DFT results

triclinic ZrSn3SSe7 (#1), substitutional tellurium on the selenium site (site 1 of 7), site fraction 1/14 by r2SCAN+D3(BJ) → substitutional energy 0.66 eV
ilmenite-type MgTiO3, substitutional tellurium on the titanium site, site fraction 1/8 by GGA-PBEsol → substitutional energy 7.51 eV
rhombohedral In2Ga4P5As (#146), substitutional sulfur on the phosphorus site (next to 4 Ga), site fraction 1/10 by HSE (remark: doubtful: it includes the strain energy of another functional's geometry) → substitutional energy 0.86 eV
tetragonal NbNiSi (#129), substitutional germanium on the silicon site, site fraction 1/8 by r²SCAN → substitutional energy 0.73 eV
BiTeO4 (P1), I substituting for Te (3-fold site), 1 in 8 by rev-vdW-DF2 (remark: doubtful: it includes the strain energy of another functional's geometry) → substitutional energy 3.09 eV
tetragonal V3Cu2 (#139), substitutional nickel on the copper site, site fraction 1/10 by r²SCAN → substitutional energy -0.42 eV
β′-MoO3 (P21/c), Hf substituting for Mo (site 2 of 2), 1 in 8 by HSE (remark: doubtful: the cell isn't fully relaxed) → substitutional energy -0.56 eV
tetragonal Sc2Ag3 (#139), substitutional copper on the silver site (next to 9 Ag and 5 Sc), site fraction 1/15 by r2SCAN+SOC (remark: doubtful: it includes the strain energy of another functional's geometry) → substitutional energy 0.19 eV
rhombohedral Nb2Fe3Co (#166), substitutional ruthenium on the iron site, site fraction 1/12 by vdW-DF2 (remark: doubtful: it includes the strain energy of another functional's geometry) → substitutional energy -0.05 eV
kyanite (Al2SiO5), substitutional platinum on the aluminum site (site 4 of 4), site fraction 1/8 by r2SCAN+rVV10 → substitutional energy 8.96 eV
Y4N3 (Pm-3m), O substituting for N, 1 in 24 by GGA-PBEsol (remark: doubtful) → substitutional energy -2.73 eV
Mn2Ni3Si (P63/mmc), Sn substituting for Si, 1 in 6 by MACE-MPA-0 (machine-learned potential) → substitutional energy 2.02 eV
triclinic KZnB3O6 (#2), substitutional bismuth on the zinc site, site fraction 1/4 by GGA-PBEsol → substitutional energy 2.61 eV
tetragonal YRhInGa4 (#123), substitutional copper on the gallium site, site fraction 1/16 by r²SCAN → substitutional energy 0.63 eV
orthorhombic PtAgF4 (#69), substitutional cadmium on the silver site, site fraction 1/4 by GGA-PBEsol → substitutional energy -2.77 eV
tetragonal TiV5Sn2 (#115), substitutional tantalum on the titanium site, site fraction 1/4 by rMS-RPBEl (remark: doubtful: it includes the strain energy of another functional's geometry) → substitutional energy 0.24 eV
Ag2ZnIn (I4/mmm), Cd substituting for Ag, 1 in 16 by PET-OMat-S (machine-learned potential) → substitutional energy 0.19 eV
orthorhombic ordered Cd0.25Hg0.75S0.25Te0.75 (#38), substitutional chlorine on the sulfur site, site fraction 1/4 by PET-OMat-S (machine-learned potential) → substitutional energy -0.91 eV
monoclinic Rb2KTlBr4 (#10), substitutional tellurium on the bromine site (next to 2 K, 3 Rb and 1 Tl), site fraction 1/16 by TM (remark: doubtful: it includes the strain energy of another functional's geometry) → substitutional energy 2.99 eV
Cu10Sn3 (P63/m), Ge substituting for Sn, 1 in 6 by GGA-PBEsol → substitutional energy 0.17 eV
wolframite-type ScTaO4, substitutional indium on the tantalum site, site fraction 1/8 by r²SCAN → substitutional energy 9.59 eV
CuPbF6 (P-1), Al substituting for Cu, 1 in 4 by HSE → substitutional energy -7.13 eV
rhombohedral Y8As4P3S (#166), substitutional antimony on the phosphorus site, site fraction 1/6 by r²SCAN → substitutional energy 1.43 eV
MgTiF6 (Fm-3m), Ca substituting for Mg, 1 in 8 by vdW-DF3-opt2 (remark: doubtful: it includes the strain energy of another functional's geometry) → substitutional energy -1.17 eV